Relaxed structures from a DFT study of these cases:
- the H-O pair (interstitial H and interstitial O) in RuAl (Pm-3m); CsCl type structure, 108-site supercell
- interstitial H in RuAl (Pm-3m); CsCl type structure, 108-site supercell
- interstitial O in RuAl (Pm-3m); CsCl type structure, 108-site supercell

They can include metastable forms, forms that only their symmetry keeps from distorting, and reference structures, such as a clean host or a free molecule. Many lattices were held, and may come from another functional. Learned potentials proposed many of the starting structures, and made any amorphous part.

A supercell with interstitial H and interstitial O (54 Al, 1 H, 1 O and 54 Ru atoms), relaxed in r2SCAN:
110
Lattice="8.9484 0 8.9484 0 8.9484 8.9484 -8.9484 0 8.9484" pbc="T T T"
Al -1.171 1.496 4.474
Al 1.539 1.495 4.474
Ru 0.028 3.004 5.988
Al -4.525 1.496 7.476
Al -1.44 1.496 7.476
Al 1.501 1.494 7.465
Al 4.485 1.491 7.464
Al -1.473 4.487 7.47
Al 1.492 4.477 7.477
Ru -2.983 0 8.916
Ru -2.983 2.984 8.922
Ru 2.981 2.987 8.938
Ru -0.005 5.967 8.95
Ru 5.966 0 8.981
Ru -5.967 2.987 8.959
Ru 0.002 2.987 8.959
Ru 5.966 2.984 8.975
Al -7.447 1.494 10.431
Al -4.463 1.491 10.433
Al -1.503 1.491 10.433
Al 1.482 1.494 10.431
Al 4.423 1.496 10.421
Al 7.508 1.496 10.421
Al -4.454 4.478 10.439
Al -1.511 4.478 10.439
Al 1.491 4.477 10.42
Al 4.456 4.487 10.427
Al -1.472 7.444 10.435
Al 1.504 7.45 10.426
Ru -5.952 2.986 11.926
Ru -2.983 2.992 11.928
Ru -0.014 2.986 11.926
Ru 2.955 3.004 11.909
Ru 5.966 3.028 11.891
Ru 0.025 5.941 11.911
Ru 5.966 5.94 11.935
Ru -2.983 5.995 11.943
Ru 2.98 5.974 11.925
Ru 0.037 8.934 11.906
Al -4.465 1.494 13.423
Al -1.501 1.494 13.423
Al 1.444 1.495 13.423
Al 4.153 1.496 13.423
O 5.966 1.557 13.423
Al -7.455 4.473 13.423
Al -4.474 4.483 13.423
Al -1.491 4.483 13.423
Al 1.489 4.473 13.423
Al 4.422 4.493 13.423
Al 7.509 4.493 13.423
Al -4.656 7.398 13.423
Al -1.309 7.398 13.423
Al 1.511 7.452 13.423
Al 4.48 7.452 13.423
H -2.983 8.085 13.423
Ru -5.952 2.986 14.92
Ru -2.983 2.992 14.917
Ru -0.014 2.986 14.92
Ru 2.955 3.004 14.937
Ru -5.991 5.941 14.934
Ru 0.025 5.941 14.934
Ru 5.966 5.94 14.91
Ru -8.945 5.974 14.92
Ru -2.983 5.995 14.903
Ru 2.98 5.974 14.92
Ru -6.002 8.934 14.939
Ru 0.037 8.934 14.939
Ru 2.999 8.947 14.918
Ru 5.966 8.945 14.918
Ru 5.966 3.028 14.954
Ru -2.983 8.915 14.954
Al -1.503 1.491 16.412
Al 1.482 1.494 16.414
Al -4.454 4.478 16.406
Al -1.511 4.478 16.406
Al 1.491 4.477 16.425
Al 4.456 4.487 16.419
Al -4.494 7.444 16.41
Al -1.472 7.444 16.41
Al -7.47 7.45 16.419
Al 1.504 7.45 16.419
Al 4.489 7.458 16.406
Al 7.443 7.458 16.406
Ru 0.002 2.987 17.886
Ru -5.96 5.967 17.895
Ru -2.983 5.972 17.897
Ru -0.005 5.967 17.895
Ru 2.988 5.967 17.898
Ru 5.966 5.972 17.897
Ru -8.945 8.944 17.889
Ru -5.969 8.944 17.904
Ru 0.004 8.944 17.904
Ru 2.979 8.944 17.889
Al -1.473 4.487 19.375
Al 1.492 4.477 19.368
Al 4.455 7.444 19.384
Al -4.46 7.458 19.388
Al -1.506 7.458 19.388
Al 1.479 7.45 19.375
Ru 5.966 8.915 20.839
Ru 0.028 3.004 20.857
Ru 2.957 5.941 20.859
Ru 0.003 5.974 20.873
Ru -5.95 8.947 20.875
Ru -2.983 8.945 20.875
Ru -0.016 8.947 20.875
Ru 2.946 8.934 20.855
Al -1.497 7.452 22.371
Al 1.472 7.452 22.371
Ru -0.016 8.947 23.867

A supercell with interstitial H and interstitial O (54 Al, 1 H, 1 O and 54 Ru atoms), relaxed in r2SCAN:
110
Lattice="8.9484 0 8.9484 0 8.9484 8.9484 -8.9484 0 8.9484" pbc="T T T"
Al -1.454 1.51 4.433
Al 1.485 1.488 4.48
Ru -0.021 0 5.972
O -4.468 1.483 5.954
Ru -2.947 3.015 5.964
Ru -0.018 2.984 5.967
Ru 2.977 2.985 5.966
Al 4.476 1.493 7.449
Al 1.484 4.472 7.448
Al -1.46 1.51 7.515
Al 1.486 1.489 7.452
Al -1.484 4.482 7.471
Al -4.481 1.498 7.77
Ru 2.976 2.989 8.933
Ru -0.003 5.969 8.939
Ru -2.963 3.005 8.978
Ru 0.008 2.989 8.958
Ru -2.98 5.973 8.951
Ru 2.977 5.96 8.954
Ru -0.007 8.945 8.952
Al -7.461 1.488 10.446
Al -1.488 1.489 10.446
Al 1.487 1.486 10.43
Al 4.464 1.504 10.388
Al 7.472 1.504 10.424
Al -4.472 4.477 10.447
Al -1.482 4.486 10.448
Al 1.47 4.499 10.42
Al 4.476 4.483 10.429
Al -1.476 7.438 10.427
Al 1.479 7.45 10.448
Al -4.472 1.491 10.483
Ru -5.969 2.983 11.943
Ru -2.978 2.985 11.943
Ru -0.008 2.988 11.925
Ru 2.937 3.03 11.881
Ru 5.992 3.011 11.898
Ru -2.977 5.959 11.927
Ru 0.002 5.965 11.936
Ru 2.978 5.977 11.925
Ru 0.005 8.944 11.926
Ru 2.982 8.944 11.943
Al 4.415 1.589 13.09
Al -4.474 1.492 13.43
Al -1.484 1.493 13.428
Al 1.476 1.494 13.378
Al -7.461 4.472 13.436
Al -4.476 4.474 13.429
Al -1.49 4.475 13.436
Al 1.481 4.486 13.412
Al 4.473 4.494 13.377
Al 7.467 4.482 13.408
Al -4.531 7.348 13.385
Al -1.465 7.432 13.411
Al 1.49 7.459 13.437
Al 4.475 7.451 13.428
H -3.555 8.92 13.426
Ru 0.025 0.002 14.912
Ru -2.977 2.986 14.914
Ru 0.024 2.979 14.914
Ru 2.948 3.019 14.916
Ru 2.987 5.944 14.914
Ru 5.965 5.942 14.912
Ru -5.98 5.973 14.926
Ru -2.98 5.984 14.919
Ru 0.007 5.96 14.916
Ru 8.946 5.966 14.914
Ru -5.999 8.908 14.914
Ru 2.982 8.943 14.913
Ru -2.909 8.907 14.982
Al -1.486 1.489 16.4
Al 1.479 1.488 16.447
Al -4.473 4.479 16.4
Al -1.488 4.473 16.394
Al 1.486 4.482 16.42
Al 4.475 4.488 16.447
Al -1.462 7.423 16.438
Al -7.468 7.451 16.421
Al 1.494 7.457 16.393
Al 4.477 7.451 16.399
Al 7.456 7.46 16.391
Al -4.481 7.428 16.452
Ru -2.979 2.988 17.882
Ru -0.003 2.986 17.897
Ru 2.962 3.003 17.925
Ru -2.978 5.955 17.905
Ru 0.008 5.962 17.897
Ru 2.98 5.972 17.9
Ru -5.984 8.926 17.925
Ru -2.961 8.926 17.915
Ru 0.011 8.943 17.905
Ru 2.983 8.944 17.882
Ru 5.966 8.945 17.894
Al -1.477 4.486 19.376
Al 1.479 4.477 19.392
Al -1.479 7.448 19.396
Al 4.468 7.445 19.382
Al -4.472 7.453 19.394
Al 1.483 7.451 19.379
Ru 5.984 8.946 20.828
Ru 0.012 2.99 20.872
Ru 2.963 5.943 20.863
Ru -2.977 5.975 20.875
Ru 0 5.966 20.884
Ru -2.977 8.944 20.892
Ru -0.007 8.945 20.876
Ru 2.966 8.93 20.855
Al 1.483 7.446 22.356
Al -1.488 7.456 22.385
Ru -2.977 8.944 23.861

A supercell with interstitial H and interstitial O (54 Al, 1 H, 1 O and 54 Ru atoms), relaxed in r2SCAN:
110
Lattice="8.9484 0 8.9484 0 8.9484 8.9484 -8.9484 0 8.9484" pbc="T T T"
Al -1.464 1.515 4.149
Al 1.505 1.489 4.43
H -3.603 0.007 4.457
Ru -5.939 0.001 5.963
Ru 2.962 0.002 5.964
O -1.489 1.493 5.96
Ru 0.035 3.016 5.967
Ru 2.957 2.977 5.966
Ru -0.003 5.941 5.966
Al -4.498 1.5 7.5
Al 1.507 1.488 7.5
Al 4.469 1.492 7.451
Al -1.491 4.489 7.501
Al 1.495 4.475 7.477
Al -1.485 1.499 7.774
Ru 0.005 5.972 8.948
Ru 2.981 5.964 8.945
Ru -3.004 3.004 8.976
Ru 0.021 3.002 8.98
Ru 2.989 2.986 8.952
Al -7.451 1.488 10.431
Al -4.476 1.492 10.446
Al 1.497 1.485 10.448
Al 4.462 1.501 10.433
Al 7.47 1.507 10.384
Al -4.482 4.483 10.448
Al -1.492 4.478 10.446
Al 1.496 4.492 10.442
Al 4.465 4.486 10.429
Al -1.479 7.437 10.423
Al 1.503 7.448 10.429
Al -1.492 1.489 10.484
Ru -5.958 2.984 11.926
Ru -2.985 2.984 11.944
Ru 0.003 2.986 11.943
Ru 2.958 3.006 11.912
Ru 5.948 3.007 11.901
Ru -2.984 5.956 11.926
Ru 0.008 5.956 11.924
Ru 2.983 5.969 11.936
Ru 0.022 8.926 11.9
Al -4.48 1.492 13.428
Al -1.489 1.492 13.43
Al 1.498 1.494 13.428
Al 4.402 1.598 13.381
Al -7.452 4.48 13.409
Al -4.477 4.469 13.437
Al -1.49 4.48 13.429
Al 1.489 4.479 13.437
Al 4.464 4.488 13.408
Al 7.459 4.489 13.379
Al -4.53 7.354 13.415
Al -1.473 7.424 13.381
Al 1.499 7.45 13.408
Al 4.474 7.455 13.436
Ru -2.987 2.985 14.914
Ru 0.004 2.987 14.915
Ru 2.99 2.998 14.927
Ru 5.932 3.022 14.916
Ru -5.981 5.949 14.927
Ru 5.969 5.943 14.913
Ru -2.979 5.983 14.919
Ru 0.003 5.987 14.916
Ru 2.983 5.97 14.914
Ru 0.035 8.912 14.914
Ru 5.962 8.944 14.913
Ru -3.006 8.899 14.967
Al -1.491 1.488 16.398
Al 1.499 1.486 16.399
Al -4.475 4.472 16.394
Al -1.49 4.479 16.401
Al 1.489 4.482 16.397
Al 4.467 4.486 16.421
Al -4.494 7.436 16.425
Al -7.456 7.46 16.392
Al 1.501 7.451 16.421
Al 4.475 7.456 16.391
Al 7.456 7.454 16.4
Al -1.479 7.426 16.459
Ru -2.987 2.987 17.882
Ru 0.007 2.987 17.879
Ru 2.976 2.987 17.902
Ru -2.987 5.956 17.905
Ru 0.007 5.96 17.906
Ru 2.984 5.968 17.89
Ru 5.961 5.972 17.9
Ru -5.97 8.944 17.904
Ru -3.006 8.927 17.917
Ru 0.022 8.928 17.925
Ru 2.994 8.944 17.901
Ru 5.959 8.945 17.893
Al -1.49 4.479 19.378
Al 1.502 4.482 19.37
Al -4.483 7.446 19.397
Al 4.457 7.438 19.381
Al -1.492 7.456 19.395
Al 1.504 7.453 19.399
Ru 0.031 3.011 20.844
Ru 5.967 8.933 20.813
Ru -2.985 5.975 20.875
Ru 0.004 5.973 20.873
Ru 2.969 5.951 20.874
Ru -5.955 8.944 20.876
Ru -2.985 8.945 20.892
Ru 0.005 8.945 20.893
Ru 2.984 8.945 20.881
Al -1.488 7.451 22.376
Al 1.493 7.453 22.384
Ru 0.006 8.943 23.861
Ru 0.006 8.944 26.831

A supercell with interstitial H and interstitial O (54 Al, 1 H, 1 O and 54 Ru atoms), relaxed in r2SCAN:
110
Lattice="8.9484 0 8.9484 0 8.9484 8.9484 -8.9484 0 8.9484" pbc="T T T"
Ru -2.926 0 2.978
Ru -0.019 0 2.979
Ru 2.982 0 2.989
H -3.716 0 4.476
Al -1.471 1.514 4.48
Al 1.489 1.475 4.476
Ru -2.973 0 5.981
Ru -0.002 0 5.968
Ru 2.986 0 5.991
Ru 5.965 0 5.994
Ru -2.973 2.994 5.976
Ru 0.001 2.98 5.965
Al 1.481 1.509 7.446
Al 4.475 1.54 7.44
Al -1.479 4.467 7.449
Al -4.481 1.495 7.451
Al -1.48 1.492 7.466
Al 1.474 4.476 7.453
Ru -5.966 0 8.944
Ru -2.979 0 8.934
Ru 2.944 0 8.903
Ru 5.994 0 8.92
Ru 8.926 0 8.947
Ru -5.97 2.97 8.946
Ru -2.979 2.971 8.947
Ru -0.006 2.988 8.949
Ru 2.962 3.011 8.927
Ru -2.962 5.936 8.927
Ru 0.009 5.963 8.941
Ru 0.028 0 8.952
O 4.449 0 10.407
Al -7.462 1.482 10.439
Al -4.471 1.483 10.438
Al -1.486 1.482 10.439
Al 1.477 1.533 10.439
Al 7.481 1.544 10.431
Al 4.474 1.812 10.442
Al -4.473 4.426 10.439
Al -1.485 4.465 10.438
Al 1.483 4.488 10.434
Al 4.475 4.523 10.439
Al -1.467 7.404 10.431
Al 1.487 7.466 10.439
Ru -2.976 0 11.936
Ru 0.03 0 11.929
Ru -8.938 2.989 11.934
Ru -5.969 2.965 11.934
Ru -2.978 2.967 11.935
Ru -0.008 2.987 11.935
Ru 2.95 3.025 11.939
Ru 5.99 3.016 11.949
Ru -5.998 5.923 11.939
Ru -2.958 5.932 11.949
Ru 0.01 5.96 11.934
Ru 2.979 5.983 11.934
Ru 2.954 0 11.969
Al -4.472 1.485 13.43
Al -1.489 1.476 13.423
Al 1.486 1.509 13.432
Al 4.427 1.65 13.441
Al -7.471 4.462 13.432
Al -4.475 4.458 13.427
Al -1.479 4.463 13.433
Al 1.477 4.487 13.432
Al 4.473 4.491 13.427
Al 7.469 4.485 13.433
Al -4.521 7.299 13.441
Al -1.471 7.434 13.429
Al 1.489 7.473 13.424
Al 4.476 7.463 13.43
Ru 0.001 0 14.912
Ru 2.991 0 14.884
Ru -5.971 2.986 14.907
Ru -2.976 2.986 14.907
Ru -0.001 2.976 14.914
Ru 2.962 3.006 14.935
Ru -5.987 5.942 14.935
Ru -2.973 5.954 14.925
Ru 0.001 5.969 14.913
Ru 2.977 5.963 14.907
Ru 5.972 5.963 14.907
Al -1.483 1.505 16.399
Al 1.492 1.472 16.404
Al -4.472 4.479 16.403
Al -1.479 4.482 16.398
Al 1.474 4.472 16.402
Al 4.477 4.469 16.403
Al 1.481 7.439 16.394
Al 4.475 7.408 16.389
Al 7.465 7.444 16.399
Al -7.456 7.476 16.404
Al -4.481 7.453 16.4
Al -1.48 7.456 16.414
Ru -2.962 3.013 17.876
Ru 0.009 2.986 17.89
Ru 2.962 5.937 17.876
Ru -5.97 5.979 17.894
Ru -2.979 5.977 17.895
Ru -0.006 5.961 17.897
Al -1.485 4.483 19.387
Al 1.483 4.461 19.383
Al 4.474 7.136 19.39
Al 1.477 7.415 19.387
Al -4.471 7.466 19.387
Al -1.486 7.467 19.388
Ru -2.978 5.981 20.884
Ru -0.008 5.962 20.884
Al 1.486 7.44 22.381
Al -1.489 7.473 22.371
Ru -0.001 5.972 23.863

A supercell with interstitial H and interstitial O (54 Al, 1 H, 1 O and 54 Ru atoms), relaxed in r2SCAN:
110
Lattice="8.9484 0 8.9484 0 8.9484 8.9484 -8.9484 0 8.9484" pbc="T T T"
Ru 0.032 0 3.014
Ru 2.961 0 2.979
H -3.714 0 4.473
Al -1.479 1.542 4.492
Al 1.498 1.501 4.481
Ru 0.002 0 5.946
Ru -5.954 0 5.96
Ru -2.971 0 5.998
Ru 2.985 0 5.963
Ru 5.97 0 5.995
Ru -2.983 2.992 5.977
Ru 0.008 2.989 5.973
Ru 2.982 2.974 5.964
Al 4.465 1.509 7.448
Al -4.484 1.492 7.459
Al -1.478 1.498 7.46
Al 1.494 1.477 7.457
Al -1.49 4.468 7.455
Al 1.497 4.458 7.454
Ru -5.987 0 8.95
Ru -2.988 0 8.932
Ru 0.009 0 8.946
Ru 3.01 0 8.947
Ru 5.928 0 8.91
Ru -5.958 2.989 8.947
Ru -2.985 2.972 8.947
Ru 0.006 2.97 8.949
Ru 2.976 2.988 8.945
Ru 0.022 5.94 8.925
O 7.473 0 10.4
Al -7.442 1.533 10.439
Al -4.476 1.485 10.438
Al -1.491 1.479 10.438
Al 1.5 1.479 10.44
Al 4.453 1.539 10.441
Al 7.461 1.81 10.437
Al -1.49 4.428 10.439
Al -4.475 4.464 10.439
Al 1.489 4.474 10.434
Al 4.473 4.484 10.439
Al -1.488 7.138 10.437
Al 1.506 7.416 10.439
Ru -2.984 0 11.935
Ru 0.008 0 11.939
Ru 3.006 0 11.936
Ru 5.945 0 11.932
Ru -8.927 3.01 11.95
Ru -5.958 2.982 11.935
Ru -2.984 2.967 11.935
Ru 0.003 2.969 11.934
Ru 2.96 3.006 11.921
Ru 5.949 3.016 11.949
Ru -2.999 5.933 11.949
Ru 0.021 5.938 11.95
Ru 2.99 5.966 11.935
Al -4.472 1.475 13.423
Al -1.49 1.485 13.43
Al 1.495 1.482 13.424
Al 4.415 1.619 13.428
Al -7.451 4.478 13.431
Al -4.486 4.457 13.432
Al -1.49 4.467 13.426
Al 1.498 4.47 13.431
Al 4.463 4.491 13.432
Al 7.458 4.482 13.426
Al -4.533 7.329 13.428
Al -1.479 7.406 13.44
Al 1.498 7.447 13.43
Al 4.476 7.473 13.423
Ru 0.003 0 14.937
Ru -2.986 2.986 14.906
Ru 0.004 2.989 14.905
Ru 2.968 2.999 14.927
Ru -5.981 5.949 14.927
Ru -8.944 5.959 14.905
Ru -2.983 5.956 14.925
Ru 0.008 5.959 14.922
Ru 2.982 5.974 14.913
Ru 5.962 5.962 14.906
Al -1.49 1.538 16.387
Al 1.505 1.507 16.393
Al -4.482 4.48 16.397
Al -1.49 4.48 16.403
Al 1.497 4.491 16.402
Al 4.466 4.468 16.397
Al -7.443 7.441 16.393
Al 4.465 7.439 16.396
Al 7.459 7.41 16.387
Al -4.484 7.457 16.408
Al -1.478 7.451 16.409
Al 1.494 7.472 16.406
Ru 0.046 0 17.849
Ru -3.004 3.011 17.876
Ru 0.022 3.008 17.873
Ru 5.945 5.938 17.876
Ru -5.958 5.96 17.895
Ru -2.985 5.976 17.896
Ru 0.006 5.978 17.898
Ru 2.976 5.961 17.894
Al -1.49 4.52 19.387
Al 1.489 4.474 19.383
Al 4.453 7.41 19.39
Al -4.476 7.464 19.387
Al -1.491 7.469 19.387
Al 1.5 7.469 19.389
Ru 2.96 5.943 20.87
Ru -2.984 5.981 20.883
Ru 0.003 5.98 20.882
Al -1.49 7.463 22.378
Al 1.495 7.466 22.373

A supercell with interstitial H and interstitial O (54 Al, 1 H, 1 O and 54 Ru atoms), relaxed in r2SCAN:
110
Lattice="8.9484 0 8.9484 0 8.9484 8.9484 -8.9484 0 8.9484" pbc="T T T"
Ru 0.003 0.001 0.021
H -3.651 0.001 4.474
Al -1.8 1.523 4.474
O 0.004 1.485 4.474
Al 1.811 1.488 4.474
Ru 0.001 3.017 6
Ru -0.001 5.942 5.964
Al -4.488 1.499 7.46
Al -1.522 1.507 7.482
Al 1.534 1.488 7.472
Al 4.484 1.491 7.462
Al -1.504 4.483 7.467
Al 1.501 4.475 7.47
Ru 0.003 0.001 8.927
Ru 0.002 2.98 8.929
Ru -2.978 5.965 8.947
Ru 0.002 5.966 8.942
Ru 2.977 5.967 8.946
Ru -2.989 2.988 8.958
Ru 2.987 2.985 8.954
Al -7.414 1.488 10.425
Al -4.464 1.491 10.435
Al -1.486 1.487 10.432
Al 1.487 1.485 10.435
Al 4.461 1.499 10.436
Al 7.427 1.507 10.414
Al -4.463 4.483 10.429
Al -1.477 4.474 10.436
Al 1.473 4.482 10.43
Al 4.465 4.488 10.425
Al -1.493 7.434 10.421
Al 1.507 7.451 10.429
Ru -5.937 2.999 11.91
Ru -2.969 2.984 11.927
Ru -0.001 2.987 11.925
Ru 2.952 3.006 11.911
Ru 5.937 3.01 11.905
Ru -2.983 5.954 11.925
Ru 0.005 5.985 11.929
Ru 2.988 5.962 11.925
Ru 0.001 8.91 11.894
Al -4.428 1.491 13.423
Al -1.482 1.491 13.423
Al 1.483 1.496 13.423
Al 4.376 1.609 13.423
Al -7.419 4.483 13.423
Al -4.468 4.472 13.423
Al -1.484 4.479 13.423
Al 1.482 4.484 13.423
Al 4.464 4.486 13.423
Al 7.415 4.49 13.423
Al -4.53 7.344 13.423
Al -1.513 7.421 13.423
Al 1.534 7.442 13.423
Al 4.483 7.452 13.423
Ru -5.937 2.999 14.936
Ru -2.969 2.984 14.918
Ru -0.001 2.987 14.921
Ru 2.952 3.006 14.934
Ru 5.937 3.01 14.94
Ru -5.977 5.956 14.93
Ru -2.983 5.954 14.921
Ru 0.005 5.985 14.916
Ru 2.988 5.962 14.92
Ru 5.961 5.975 14.918
Ru 3.014 8.926 14.935
Ru -2.988 8.929 14.966
Ru 0.001 8.91 14.951
Al -1.486 1.487 16.413
Al 1.487 1.485 16.411
Al -4.463 4.483 16.417
Al -1.477 4.474 16.409
Al 1.473 4.482 16.415
Al 4.465 4.488 16.42
Al -4.49 7.439 16.412
Al -1.493 7.434 16.424
Al 4.486 7.446 16.418
Al -7.469 7.463 16.404
Al 1.507 7.451 16.416
Al 7.471 7.46 16.407
Ru -2.989 2.988 17.888
Ru 0.002 2.98 17.916
Ru 2.987 2.985 17.892
Ru -2.978 5.965 17.898
Ru 0.002 5.966 17.903
Ru 2.977 5.967 17.899
Ru -5.956 8.944 17.889
Ru -2.99 8.944 17.893
Ru 2.992 8.944 17.904
Ru 5.959 8.944 17.9
Al -1.504 4.483 19.378
Al 1.501 4.475 19.375
Al -4.462 7.446 19.375
Al 4.459 7.439 19.381
Al -1.478 7.46 19.387
Al 1.48 7.463 19.39
Ru 0.001 3.017 20.845
Ru 5.961 8.929 20.827
Ru -0.001 5.942 20.881
Ru -2.987 5.975 20.875
Ru 2.972 5.956 20.863
Ru -5.934 8.926 20.859
Ru -2.969 8.944 20.875
Ru 0.002 8.944 20.877
Ru 2.979 8.947 20.885
Al 1.487 7.448 22.371
Al -1.484 7.451 22.371
Ru -2.969 8.944 23.867
Ru 0.002 8.944 23.865
Ru 2.979 8.947 23.857

A supercell with interstitial H and interstitial O (54 Al, 1 H, 1 O and 54 Ru atoms), relaxed in r2SCAN:
110
Lattice="8.9484 0 8.9484 0 8.9484 8.9484 -8.9484 0 8.9484" pbc="T T T"
Al -1.435 1.514 4.474
Al 1.498 1.489 4.474
Ru -2.975 0.001 5.99
Ru -2.929 3.036 6.012
Ru 0.016 2.989 5.974
Ru 2.981 2.982 5.973
Ru -0.005 5.96 5.973
Al -4.437 1.504 7.476
Al -1.477 1.497 7.468
Al 1.498 1.485 7.464
Al 4.471 1.49 7.465
Al -1.467 4.498 7.485
Al 1.495 4.465 7.472
Ru -0.001 2.982 8.95
Ru -2.975 2.99 8.958
Ru 2.982 2.978 8.971
Ru 0.008 5.971 8.957
Ru 2.981 5.964 8.951
Ru -0.005 8.944 8.957
Al -7.45 1.485 10.433
Al -4.477 1.49 10.432
Al -1.5 1.486 10.435
Al 1.453 1.484 10.427
Al 4.512 1.504 10.421
Al 7.471 1.497 10.429
Al -4.486 4.469 10.436
Al -1.496 4.482 10.43
Al 1.48 4.482 10.434
Al 4.483 4.486 10.428
Al -1.484 7.445 10.436
Al 1.506 7.462 10.442
Ru 5.973 0.001 11.907
Ru -8.932 2.989 11.923
Ru -5.967 2.982 11.924
Ru -2.992 2.983 11.927
Ru -0.024 2.998 11.912
Ru 2.981 3.016 11.898
Ru 6.02 3.036 11.885
Ru -2.974 5.95 11.924
Ru 2.983 5.946 11.932
Ru -0.001 5.972 11.929
Ru 0.007 8.947 11.93
O 3.004 1.443 13.423
Al -4.48 1.492 13.423
Al -1.532 1.49 13.423
Al 1.187 1.486 13.423
Al 4.786 1.696 13.423
Al -7.458 4.472 13.423
Al -4.484 4.464 13.423
Al -1.494 4.475 13.423
Al 1.453 4.487 13.423
Al 4.516 4.505 13.423
Al 7.475 4.488 13.423
Al -4.506 7.281 13.423
Al -1.481 7.444 13.423
Al 1.497 7.454 13.423
Al 4.47 7.45 13.423
H -3.752 8.899 13.423
Ru -2.992 2.983 14.918
Ru -0.024 2.998 14.934
Ru 2.981 3.016 14.947
Ru -2.974 5.95 14.921
Ru 2.983 5.946 14.913
Ru -5.99 5.96 14.933
Ru -0.001 5.972 14.917
Ru 5.974 5.977 14.922
Ru 0.007 8.947 14.915
Ru 2.987 8.943 14.918
Ru 5.955 8.944 14.919
Ru -5.967 8.894 14.955
Al -1.5 1.486 16.41
Al 1.453 1.484 16.418
Al -4.486 4.469 16.41
Al -1.496 4.482 16.415
Al 1.48 4.482 16.411
Al 4.483 4.486 16.418
Al -7.476 7.45 16.42
Al -4.463 7.437 16.412
Al -1.484 7.445 16.409
Al 1.506 7.462 16.403
Al 4.463 7.457 16.409
Al 7.447 7.45 16.421
Ru -2.975 2.99 17.887
Ru -0.001 2.982 17.896
Ru 2.982 2.978 17.874
Ru -2.988 5.966 17.894
Ru 0.008 5.971 17.888
Ru 2.981 5.964 17.894
Ru 5.961 5.966 17.899
Ru -5.962 8.947 17.872
Ru -2.98 8.944 17.891
Ru -0.005 8.944 17.888
Ru 2.986 8.947 17.921
Ru 5.968 8.944 17.903
Al -1.467 4.498 19.36
Al 1.495 4.465 19.373
Al 1.472 7.45 19.373
Al 4.486 7.437 19.382
Al -4.486 7.457 19.385
Al -1.501 7.45 19.372
Ru 2.982 8.894 20.839
Ru -2.975 5.977 20.872
Ru -0.005 5.96 20.872
Ru 2.958 5.96 20.86
Ru -5.962 8.943 20.876
Ru -2.994 8.944 20.875
Ru -0.027 8.925 20.86
Al 1.449 7.431 22.371
Al -1.498 7.452 22.371
Ru -0.027 8.925 23.882
